DFT results

PET-MAD-S 1.6 (machine-learned potential) run on rhombohedral N3RuW2 (#155) finished: formation enthalpy = 0.05 eV/atom